First-principles data

r2SCAN meta-GGA gives RbSrRuO4 (P4/nmm, no. 129) a computed direct band gap of 0.57 eV.

HSE06 hybrid DFT gives cubic perovskite CsHgF3 a computed direct band gap of 4.97 eV.

r2SCAN meta-GGA predicts that CaLu2HfO4F4 (I-4, no. 82) has a computed direct band gap of 6.13 eV.

HSE06 hybrid DFT gives AcRhO3 (Pnma) a computed direct band gap of 1.94 eV.

r2SCAN+D4 predicts that CdZn(OH)4 (P21, no. 4) (nonmagnetic calculation) has a computed direct band gap of 2.53 eV.

HSE06 hybrid DFT gives ordered Rb0.5K0.5Sn (Cc, no. 9) a computed direct band gap of 1.31 eV.

HSE06 hybrid DFT gives lanthanum(III) phosphate (I-42m, no. 121) a computed direct band gap of 6.80 eV. Experimentally, LaPO4 (P21/c) has a band gap of 8.7 eV.

r2SCAN meta-GGA predicts that LaCoH5 (Immm, no. 71) has a computed direct band gap of 1.03 eV.

HSE06 hybrid DFT gives aluminium antimonide (I-43d, no. 220) a computed direct band gap of 1.45 eV. As measured, AlSb (F-43m) has a smallest direct gap of 2.22 eV (300 K).

HSE06 hybrid DFT predicts that KNbBr6 (F-43m, no. 216) has a computed direct band gap of 2.27 eV.

HSE06 hybrid DFT predicts that plumbous iodide (I-42d, no. 122) has a computed direct band gap of 2.98 eV. Measurements on PbI2 (P-3m1) find a band gap of 2.4 eV (approximate).

r2SCAN0 gives NaCaAlF6 (P321) a computed direct band gap of 10.94 eV, a density ρ of 2.97 g/cc and an energy relative to the most stable decomposition products of -2 meV per atom.

HSE06 hybrid DFT gives K2MnSe2 (Ibam, no. 72) a computed direct band gap of 3.33 eV.

HSE06 hybrid DFT gives Li2MnS2 (I212121, no. 24) a computed direct band gap of 3.91 eV.

HSE06 hybrid DFT predicts that Mg3VO4 (Cmmm, no. 65) has a computed direct band gap of 3.26 eV and a density ρ of 4.13 g/cc.

HSE06 hybrid DFT gives YZnInTe3 (Cmcm) a computed direct band gap of 1.57 eV.

HSE06 hybrid DFT predicts that Cs2PtAs2 (Cmme, no. 67) has a computed direct band gap of 2.03 eV.

HSE06 hybrid DFT gives YBiTe3 (R3m, no. 160) a computed direct band gap of 1.29 eV.

HSE06 hybrid DFT gives BaMg2F6 (Fm-3m, no. 225) a computed direct band gap of 9.59 eV, a density ρ of 3.94 g/cc and an energy relative to the most stable decomposition products of 27 meV per atom.

HSE06 hybrid DFT predicts that selenious anhydride (Pmc21, no. 26) has a computed direct band gap of 4.92 eV.

HSE06 hybrid DFT predicts that LiLaO2 (P21/c, no. 14) has a computed direct band gap of 5.47 eV.

r2SCAN meta-GGA gives SrMnP2 (Amm2, no. 38) a computed direct band gap of 0.31 eV.

r2SCAN meta-GGA predicts that LaICl (C2/m, no. 12) has a computed direct band gap of 0.44 eV.

HSE06 hybrid DFT gives NaBiO2 (Cc, no. 9) a computed direct band gap of 2.27 eV.